When BH$_{2}$N(C(CH$_{3}$)(NCH$_{3}$))(CH$_{3}$)(ads) on Ir(111) is calculated with detailed balance with unit sticking on optB88-vdW//rev-vdW-DF2 (remark: the same calculation in rev-vdW-DF2 missed its lab check on binding energies; a bond is so stretched that an adsorbate may be little more than its pieces; a lower, chelated state may have been missed; some starts fell apart, so it may be short-lived), the desorption rate constant at 400 °C, log10(k/s⁻¹) is 0.1.
When AlH$_{2}$I adsorbed on Al/Cu-terminated θ-CuAl$_{2}$(101) is calculated with detailed balance with unit sticking on rev-vdW-DF2 (remark: this method missed its lab check on binding energies), the desorption rate constant at 200 °C, log10(k/s⁻¹) is 0.8, the desorption rate constant at 300 °C, log10(k/s⁻¹) is 3.6 and the desorption rate constant at 400 °C, log10(k/s⁻¹) is 5.6.
We ran detailed balance with unit sticking on r2SCAN+rVV10//rev-vdW-DF2 on CH$_{3}$NC(CH$_{3}$)NCH$_{2}$ on the mixed aluminum/ruthenium-terminated RuAl (110) surface (remark: the same calculation in rev-vdW-DF2 missed its lab check on binding energies; the slab's lower magnetic state isn't used) and found that its desorption rate constant at 200 °C, log10(k/s⁻¹) is -18.1, its desorption rate constant at 300 °C, log10(k/s⁻¹) is -11.6 and its desorption rate constant at 400 °C, log10(k/s⁻¹) is -7.1.